## 4H-silicon carbide, vacancy–F complex (V<sub>Si</sub>–F<sub>C</sub>), 4H polytype, charge +1, spin 1, on the hexagonal site of Si and the quasi-cubic site of C, about Cs symmetry, nucleus: F with 2 Si at 1.88 Å, part of the defect, 3.27 Å from the atom with the most spin
HSE06 hybrid DFT results
remark: rough, as it's sensitive to the k-mesh; in a test radical the isotropic part was over 25% off the all-electron value
Fermi contact hyperfine constant for ¹⁹F: -18.5 MHz
axial component b of the fluorine-19 hyperfine interaction (A∥ = a<sub>iso</sub> + 2b): -0.99 MHz

## bixbyite In2O3 (space group Ia-3), F on O's site next to N on O's site, charge +1, spin 1/2, about C1 symmetry, nucleus: F with 4 In at 2.28 to 2.37 Å, part of the defect, 2.72 Å from the atom with the most spin
r2SCAN on HSE06 geometries results
remark: in a test radical the isotropic part was over 25% off the all-electron value
Fermi contact hyperfine constant for ¹⁹F: 37.9 MHz
axial component b of the fluorine-19 hyperfine interaction (A∥ = a<sub>iso</sub> + 2b): 26.0 MHz

## Ge (germanium), F–vacancy complex (F<sub>i</sub>–V<sub>Ge</sub>), at the measured lattice, charge -2, spin 1/2, about C1 symmetry, nucleus: F with 1 Ge at 1.80 Å, part of the defect, 2.6 Å from the atom with the most spin
r2SCAN on HSE06 geometries results
remark: probably depends on the cell's size; sensitive to the k-mesh; in a test radical the isotropic part was over 25% off the all-electron value
Fermi contact hyperfine constant for ¹⁹F: 49.2 MHz
axial component b of the fluorine-19 hyperfine interaction (A∥ = a<sub>iso</sub> + 2b): 19.3 MHz

## wurtzite GaN (space group P63mc), F on N's site next to a vacancy of Ga, charge 0, spin 1/2, about C1 symmetry, nucleus: F with 3 Ga at 2.06 to 2.11 Å, part of the defect, 3.62 Å from the atom with the most spin
DD-PBE0 on HSE06 geometries results
Fermi contact hyperfine constant for ¹⁹F: -4.75 MHz
axial component b of the fluorine-19 hyperfine interaction (A∥ = a<sub>iso</sub> + 2b): 1.74 MHz
local spin population from Voronoi analysis: 0.000 electrons

## α-quartz silicon dioxide (space group No. 154), F–As complex (F<sub>i</sub>–As<sub>Si</sub>), charge -1, spin 1/2, about C1 symmetry, nucleus: F with 1 As at 1.84 Å, part of the defect, 1.84 Å from the atom with the most spin
DD-PBE0 on HSE06 geometries results
remark: this charge is never the stable one
Fermi contact hyperfine constant for ¹⁹F: 324 MHz
axial component b of the fluorine-19 hyperfine interaction (A∥ = a<sub>iso</sub> + 2b): 163 MHz
local spin population from Voronoi analysis: 0.083 electrons

## Si<sub>2</sub>N<sub>2</sub>O (disilicon dinitride oxide) (space group No. 36), vacancy–F complex (V<sub>N</sub>–F<sub>O</sub>), charge -1, spin 1/2, about C1 symmetry, nucleus: F with 1 Si at 1.68 Å, part of the defect, 1.68 Å from the atom with the most spin
DD-PBE0 on HSE06 geometries results
Fermi contact hyperfine constant for ¹⁹F: 99.8 MHz
axial component b of the fluorine-19 hyperfine interaction (A∥ = a<sub>iso</sub> + 2b): 24.1 MHz
local spin population from Voronoi analysis: 0.018 electrons